{"compound": "the reaction HCOOH* → CHOH* + O* on Ru(0001) precovered with 9.8 CO per nm²", "system": "1.02 nm² cell", "method": "harmonic transition-state theory on rev-vdW-DF2", "remark": "this method missed its lab check on clean surfaces' barriers", "decadic logarithm of the forward rate coefficient in s⁻¹ at 200 °C": -3.2, "decadic logarithm of the forward rate coefficient in s⁻¹ at 300 °C": -0.6, "decadic logarithm of the forward rate coefficient in s⁻¹ at 400 °C": 1.2, "log10 of the reverse reaction rate per site in s⁻¹ at unit coverages and 300 °C": 0.2}
{"compound": "reaction SiHCl2* → SiHCl* + Cl* on Ru/Si-terminated CsCl-type RuSi(110)", "method": "harmonic transition-state theory on r²SCAN+rVV10//rev-vdW-DF2", "remark": "the same calculation in rev-vdW-DF2 missed its lab check on barriers", "decadic logarithm of the forward rate coefficient in s⁻¹ at 200 °C": 4.6, "decadic logarithm of the forward rate coefficient in s⁻¹ at 300 °C": 6.1, "decadic logarithm of the forward rate coefficient in s⁻¹ at 400 °C": 7.1, "log10 of the reverse reaction rate per site in s⁻¹ at unit coverages and 300 °C": 11.3}
{"compound": "the reaction C2H2* → 2 CH* on Rh(111) precovered with 23.8 B per nm²", "system": "1.01 nm² cell", "method": "harmonic transition-state theory on RPBE//rev-vdW-DF2", "remark": "the surface itself rearranges; the layer rearranges into a lower form than its reference; the layer has a lower arrangement that the search missed; counts from the reactant's rearranged layer; the top may be too high, as its layer is in a higher form than the reactant's", "decadic logarithm of the forward rate coefficient in s⁻¹ at 200 °C": -1.0, "decadic logarithm of the forward rate coefficient in s⁻¹ at 300 °C": 1.4, "decadic logarithm of the forward rate coefficient in s⁻¹ at 400 °C": 3.1, "log10 of the reverse reaction rate per site in s⁻¹ at unit coverages and 300 °C": 0.1}
{"compound": "the reaction CH3N(CH3)CH2CN(CH2)CH3* → CH3N(CH3)CH2CN(CH)CH3* + H* on Al/Co-terminated CoAl(110)", "method": "harmonic transition-state theory on rev-vdW-DF2", "remark": "this method missed its lab check on barriers", "decadic logarithm of the forward rate coefficient in s⁻¹ at 200 °C": 10.4, "decadic logarithm of the forward rate coefficient in s⁻¹ at 300 °C": 10.9, "decadic logarithm of the forward rate coefficient in s⁻¹ at 400 °C": 11.3, "log10 of the reverse reaction rate per site in s⁻¹ at unit coverages and 300 °C": 5.9}
{"compound": "bond-breaking step that turns adsorbed CNC(CH3)NC into adsorbed CNC(CH2)NC plus hydrogen adatom on Co/Si-terminated CoSi(100)", "method": "harmonic transition-state theory on r²SCAN+rVV10//rev-vdW-DF2", "remark": "the same calculation in rev-vdW-DF2 missed its lab check on barriers; the slab's lower magnetic state isn't used", "decadic logarithm of the forward rate coefficient in s⁻¹ at 200 °C": 2.3, "decadic logarithm of the forward rate coefficient in s⁻¹ at 300 °C": 4.0, "decadic logarithm of the forward rate coefficient in s⁻¹ at 400 °C": 5.2, "log10 of the reverse reaction rate per site in s⁻¹ at unit coverages and 300 °C": 5.8}
{"compound": "the reaction Mo(NH3)(OH)* → Mo(NH2)(OH)* + H* on Mo/N-terminated β-Mo2N(001)", "method": "harmonic transition-state theory on r²SCAN+rVV10//rev-vdW-DF2", "remark": "the same calculation in rev-vdW-DF2 missed its lab check on barriers", "decadic logarithm of the forward rate coefficient in s⁻¹ at 200 °C": 7.2, "decadic logarithm of the forward rate coefficient in s⁻¹ at 300 °C": 8.1, "decadic logarithm of the forward rate coefficient in s⁻¹ at 400 °C": 8.8}
{"compound": "MoH* dissociation into Mo* and H* on the Si-terminated (10-11) surface of hexagonal MoSi2", "method": "harmonic transition-state theory on r²SCAN+rVV10//rev-vdW-DF2", "remark": "the same calculation in rev-vdW-DF2 missed its lab check on barriers; the barrier may be too low, as DFT didn't follow the whole path", "decadic logarithm of the forward rate coefficient in s⁻¹ at 200 °C": 9.0, "decadic logarithm of the forward rate coefficient in s⁻¹ at 300 °C": 9.7, "decadic logarithm of the forward rate coefficient in s⁻¹ at 400 °C": 10.2, "log10 of the reverse reaction rate per site in s⁻¹ at unit coverages and 300 °C": 9.1}
{"compound": "elementary step BHCl2* + * → BCl2* + H* on Cu(111)", "method": "harmonic transition-state theory on rev-vdW-DF2", "remark": "this method missed its lab check on barriers", "decadic logarithm of the forward rate coefficient in s⁻¹ at 200 °C": 8.4, "decadic logarithm of the forward rate coefficient in s⁻¹ at 300 °C": 9.4, "decadic logarithm of the forward rate coefficient in s⁻¹ at 400 °C": 10.0, "log10 of the reverse reaction rate per site in s⁻¹ at unit coverages and 300 °C": 10.7, "log₁₀ of the surface reaction probability per collision from the gas phase at 300 °C": -1.5}
{"compound": "Al(CH3)2* + NiCl2* → Al(CH3)2Cl* + NiCl* on NiAl(110) (Al/Ni termination)", "method": "harmonic transition-state theory on RPBE//rev-vdW-DF2", "remark": "the saddle is only one stage's, and another may be higher; DFT didn't follow the whole path", "log10 of the forward rate constant in site⁻¹ s⁻¹ at 200 °C and unit coverages": 5.3, "log10 of the forward rate constant in site⁻¹ s⁻¹ at 300 °C and unit coverages": 6.4, "log10 of the forward rate constant in site⁻¹ s⁻¹ at 400 °C and unit coverages": 7.2, "log10 of the reverse reaction rate per site in s⁻¹ at unit coverages and 300 °C": 7.4}
{"compound": "rearrangement of a ring-shaped C5 cluster adsorbed on Ir(211) into adsorbed CCCCC", "system": "ring-C5: a ring of bare carbon atoms", "method": "harmonic transition-state theory on RPBE//rev-vdW-DF2", "decadic logarithm of the forward rate coefficient in s⁻¹ at 200 °C": 6.7, "decadic logarithm of the forward rate coefficient in s⁻¹ at 300 °C": 7.9, "decadic logarithm of the forward rate coefficient in s⁻¹ at 400 °C": 8.8, "log10 k_r (s⁻¹) for the reverse reaction at 300 °C": -8.0}
{"compound": "surface reaction between MoO2I2* and AlH2* giving AlH2I* and MoO2I* on molybdenum (110)", "method": "harmonic transition-state theory on rev-vdW-DF2", "remark": "this method missed its lab check on barriers; no saddle, and the path may rise further", "log10 of the forward rate constant in site⁻¹ s⁻¹ at 200 °C and unit coverages": -0.2, "log10 of the forward rate constant in site⁻¹ s⁻¹ at 300 °C and unit coverages": 1.9, "log10 of the forward rate constant in site⁻¹ s⁻¹ at 400 °C and unit coverages": 3.4}
{"compound": "bond-breaking step that turns adsorbed CH3CH2CH2CH into adsorbed CH3CH2CH2C plus hydrogen adatom on Al/Ir-terminated IrAl(110)", "method": "harmonic transition-state theory on RPBE//rev-vdW-DF2", "decadic logarithm of the forward rate coefficient in s⁻¹ at 200 °C": 8.1, "decadic logarithm of the forward rate coefficient in s⁻¹ at 300 °C": 9.0, "decadic logarithm of the forward rate coefficient in s⁻¹ at 400 °C": 9.7, "log10 of the reverse reaction rate per site in s⁻¹ at unit coverages and 300 °C": 2.6}
{"compound": "reaction Ni(tmeda)Cl2* → NiCl2* + tmeda* on Ni/Si-terminated NiSi(111)", "system": "tmeda: tetramethylethylenediamine", "method": "harmonic transition-state theory on RPBE//rev-vdW-DF2", "remark": "may be bound too weakly, as this method favours another spin; the path may rise further; it probably has a faster way to split; only an estimate, as no saddle converged", "decadic logarithm of the forward rate coefficient in s⁻¹ at 200 °C": 8.0, "decadic logarithm of the forward rate coefficient in s⁻¹ at 300 °C": 8.7, "decadic logarithm of the forward rate coefficient in s⁻¹ at 400 °C": 9.2, "log10 of the reverse reaction rate per site in s⁻¹ at unit coverages and 300 °C": -0.3, "log₁₀ of the surface reaction probability per collision from the gas phase at 300 °C": -4.5}
{"compound": "step in which surface-bound Al(N(CH3)2)3 and TiI4 react to leave Al(N(CH3)2)3I and TiI3 bound to the aluminum-terminated (110) face of gamma-TiAl", "method": "harmonic transition-state theory on RPBE//rev-vdW-DF2", "remark": "may include the slab's own magnetism; an adsorbed state has a lower form, perhaps behind a barrier; the program warned about an electronic state; close to its periodic image, so may depend on the cell's size; a lower minimum lies just before the saddle", "log10 of the forward rate constant in site⁻¹ s⁻¹ at 200 °C and unit coverages": 11.3, "log10 of the forward rate constant in site⁻¹ s⁻¹ at 300 °C and unit coverages": 11.3, "log10 of the forward rate constant in site⁻¹ s⁻¹ at 400 °C and unit coverages": 11.4}
{"compound": "reaction Ni(dmap)2* + H* → Ni(dmap)* + Hdmap* on Ni(111)", "system": "Hdmap: 1-dimethylamino-2-propanol, dmap: 1-dimethylamino-2-propoxide", "method": "harmonic transition-state theory on optB88-vdW//rev-vdW-DF2", "remark": "the same calculation in rev-vdW-DF2 missed its lab check on barriers; the saddle is only one stage's, and another may be higher; DFT didn't follow the whole path", "log10 of the forward rate constant in site⁻¹ s⁻¹ at 200 °C and unit coverages": 3.7, "log10 of the forward rate constant in site⁻¹ s⁻¹ at 300 °C and unit coverages": 5.4, "log10 of the forward rate constant in site⁻¹ s⁻¹ at 400 °C and unit coverages": 6.7, "log10 of the reverse reaction rate per site in s⁻¹ at unit coverages and 300 °C": 8.6}
{"compound": "TaNCl2* + HCl* formation from Ta(HCl)NCl2* on the (10-11) plane of ε-TaN with a terminating N layer", "method": "harmonic transition-state theory on rev-vdW-DF2", "remark": "this method missed its lab check on barriers; freeing the products takes more than this barrier; no saddle was found on the path; a reactant or product has no intact minimum", "decadic logarithm of the forward rate coefficient in s⁻¹ at 200 °C": 12.9, "decadic logarithm of the forward rate coefficient in s⁻¹ at 300 °C": 13.0, "decadic logarithm of the forward rate coefficient in s⁻¹ at 400 °C": 13.1}
{"compound": "AlH2(N(CH3)3)(a) → AlH(N(CH3)3)(a) + H(a) on Al3Ta (110) with Al termination", "method": "harmonic transition-state theory on RPBE//rev-vdW-DF2", "remark": "the saddle is mainly another motion than the bond's breaking", "decadic logarithm of the forward rate coefficient in s⁻¹ at 200 °C": 7.1, "decadic logarithm of the forward rate coefficient in s⁻¹ at 300 °C": 8.3, "decadic logarithm of the forward rate coefficient in s⁻¹ at 400 °C": 9.1}
{"compound": "the reaction Al(CH3CH(CH2)CH3)Cl* → Al(CH3CH(CH2)CH3)* + Cl* on Al-terminated θ-CuAl2(001)", "method": "harmonic transition-state theory on RPBE//rev-vdW-DF2", "decadic logarithm of the forward rate coefficient in s⁻¹ at 200 °C": 9.0, "decadic logarithm of the forward rate coefficient in s⁻¹ at 300 °C": 9.7, "decadic logarithm of the forward rate coefficient in s⁻¹ at 400 °C": 10.2, "log10 of the reverse reaction rate per site in s⁻¹ at unit coverages and 300 °C": 10.1}
{"compound": "surface reaction C2H5(a) → CH3(a) + CH2(a) over Si-terminated PtSi(011) (axes b < a < c)", "method": "harmonic transition-state theory on r²SCAN+rVV10//rev-vdW-DF2", "remark": "the same calculation in rev-vdW-DF2 missed its lab check on barriers", "decadic logarithm of the forward rate coefficient in s⁻¹ at 200 °C": -14.6, "decadic logarithm of the forward rate coefficient in s⁻¹ at 300 °C": -9.9, "decadic logarithm of the forward rate coefficient in s⁻¹ at 400 °C": -6.5, "log10 of the reverse reaction rate per site in s⁻¹ at unit coverages and 300 °C": -8.5}
{"compound": "splitting of SiBr2N(CH3)2* into N(CH3)2* and SiBr2* on the NbSi2(10-12) surface with silicon as the outermost layer", "method": "harmonic transition-state theory on r²SCAN+rVV10//rev-vdW-DF2", "remark": "the same calculation in rev-vdW-DF2 missed its lab check on barriers", "decadic logarithm of the forward rate coefficient in s⁻¹ at 200 °C": 7.2, "decadic logarithm of the forward rate coefficient in s⁻¹ at 300 °C": 8.3, "decadic logarithm of the forward rate coefficient in s⁻¹ at 400 °C": 9.1, "log10 of the reverse reaction rate per site in s⁻¹ at unit coverages and 300 °C": 9.0}
{"compound": "the reaction HCN* → CH* + N* on Si-terminated C49-TiSi2(021) (axes a < c < b)", "method": "harmonic transition-state theory on rev-vdW-DF2", "remark": "this method missed its lab check on barriers", "decadic logarithm of the forward rate coefficient in s⁻¹ at 200 °C": 5.4, "decadic logarithm of the forward rate coefficient in s⁻¹ at 300 °C": 6.7, "decadic logarithm of the forward rate coefficient in s⁻¹ at 400 °C": 7.7, "log10 of the reverse reaction rate per site in s⁻¹ at unit coverages and 300 °C": -3.6, "log₁₀ of the surface reaction probability per collision from the gas phase at 300 °C": 0.0}
{"compound": "reaction cyclo[CH(Si)CHCHCHCH]* → (Cp)* + Si* on Si-terminated IrSi(011) (axes b < a < c)", "method": "harmonic transition-state theory on rev-vdW-DF2", "remark": "this method missed its lab check on barriers", "decadic logarithm of the forward rate coefficient in s⁻¹ at 200 °C": 8.8, "decadic logarithm of the forward rate coefficient in s⁻¹ at 300 °C": 9.6, "decadic logarithm of the forward rate coefficient in s⁻¹ at 400 °C": 10.2, "log10 of the reverse reaction rate per site in s⁻¹ at unit coverages and 300 °C": 9.6}
{"compound": "Langmuir–Hinshelwood reaction of H2O* with O* giving 2 OH* on Al/Rh-terminated RhAl(110)", "method": "harmonic transition-state theory on RPBE//rev-vdW-DF2", "log10 of the forward rate constant in site⁻¹ s⁻¹ at 200 °C and unit coverages": 8.7, "log10 of the forward rate constant in site⁻¹ s⁻¹ at 300 °C and unit coverages": 9.2, "log10 of the forward rate constant in site⁻¹ s⁻¹ at 400 °C and unit coverages": 9.6, "log10 of the reverse reaction rate per site in s⁻¹ at unit coverages and 300 °C": 9.1}
{"compound": "surface reaction SiHCH3(a) → CH3(a) + SiH(a) over Ni-terminated Ni2Si(100) (δ phase, axes b < a < c)", "method": "harmonic transition-state theory on r²SCAN+rVV10//rev-vdW-DF2", "remark": "the same calculation in rev-vdW-DF2 missed its lab check on barriers", "decadic logarithm of the forward rate coefficient in s⁻¹ at 200 °C": 1.8, "decadic logarithm of the forward rate coefficient in s⁻¹ at 300 °C": 3.7, "decadic logarithm of the forward rate coefficient in s⁻¹ at 400 °C": 5.0, "log10 of the reverse reaction rate per site in s⁻¹ at unit coverages and 300 °C": 8.0}